DFT results

Ti₂NCl₂ MXene / vdW-DF3-opt2 / calculated energy gap: 0.00 eV
Cd5Al2Te8 (I-4m2) / hybrid DFT (HSE06) / calculated energy gap: 1.89 eV
Li₃SbO₄ (P2/c) / DD-RSH-CAM with spin-orbit coupling / calculated energy gap: 7.06 eV
SiSe (Pnma) / HSE06 with spin-orbit coupling / calculated energy gap: 0.43 eV
GeSiTe₃ (C2/m) / hybrid DFT (HSE06) / calculated energy gap: 0.54 eV
Sr₃CaTi₄O₁₂ (Pm) / hybrid DFT (HSE06) / calculated energy gap: 3.65 eV
InAlO₃ (R-3) / DD-r2SCANH with spin-orbit coupling / calculated energy gap: 5.63 eV
Nd₂O₃ (R-3c) / hybrid DFT (HSE06) (remark: 4f levels left out) / calculated energy gap: 5.27 eV; vs experiment: Nd2O3 (P-3m1): band gap = 4.6 eV
LaIn3N4 (Cm) / evGW0 / calculated energy gap: 0.74 eV
MgBr₂ (Ibam) / HSE06+D3 / calculated energy gap: 5.35 eV; vs experiment: MgBr2 (P-3m1): band gap = 8.2 eV
CdIn₃AsTe₄ (P1) / DD-r2SCANH with spin-orbit coupling / calculated energy gap: 1.28 eV
BaSi(PO₄)₂ (C2/m) / r2SCAN0 / calculated energy gap: 8.57 eV
Ag₂TeO₃ (P2₁/c) / an optimally tuned hybrid with spin-orbit coupling / calculated energy gap: 4.46 eV
Nb3GaN (Cmcm) / hybrid DFT (HSE06) / calculated energy gap: 0.00 eV
Cu2BeSnTe4 (I-4) / hybrid DFT (HSE06) / calculated energy gap: 0.89 eV
CaCd₂O₃ (Cmcm) / DFT (r2SCAN) / calculated energy gap: 0.99 eV
chrysoberyl (BeAl₂O₄) / hybrid DFT (HSE06) / calculated energy gap: 8.34 eV; vs experiment: band gap = 9.0 eV (approximate value)
Pt₇Sb (Fm-3m) / DFT (r2SCAN) / calculated energy gap: 0.00 eV
Tm₅Al₂O₂ (Imma) / DFT (r2SCAN) (remark: 4f levels left out) / calculated energy gap: 0.00 eV
BiGa₂S₄ (P4/nnc) / r2SCANh / calculated energy gap: 3.39 eV
CaTiGeO5 (C2/c) / DD-RSH-CAM with spin-orbit coupling / calculated energy gap: 6.02 eV
BaCu₂SnSe₄ (Ama2) / DD-RSH-CAM with spin-orbit coupling / calculated energy gap: 1.99 eV; vs experiment: band gap = 1.72 eV (orthorhombic)
Ruddlesden-Popper Ba₂ZrO₄ (I4/mmm) / hybrid DFT (HSE06) / calculated energy gap: 4.62 eV
Ca₆TiO₈ (Fm-3m) / hybrid DFT (HSE06) / calculated energy gap: 5.20 eV
Cd3O(OH)4 (P-3m1) / r2SCAN+D4 / calculated energy gap: 1.47 eV
MgZn2S3 (Cmc21) / r2SCAN+rVV10 / calculated energy gap: 3.24 eV
CuAlGeTe₄ (I-4) / an optimally tuned hybrid with spin-orbit coupling / calculated energy gap: 0.84 eV
Sc₅Ti₃N₈ (R-3m) / DFT (r2SCAN) / calculated energy gap: 0.00 eV
AgScSeS (R3m) / DD-r2SCANH with spin-orbit coupling / calculated energy gap: 1.98 eV
BiSbTe₃ (P2/m) / hybrid DFT (HSE06) / calculated energy gap: 0.63 eV
2H-AlN / r2SCANh / calculated energy gap: 5.67 eV; vs experiment: band gap = 6.2 eV (2H, direct)
LaYO2(O2) (Cm), start: r²SCAN / GW (G₀W₀@r2SCAN) / calculated energy gap: 6.15 eV